Computed values

When trigonal Sr3GeTe in P3m1 is calculated with MACE-MPA-0 (machine-learned potential) (remark: without LO-TO splitting), the ω_max(Γ) is 188 1/cm.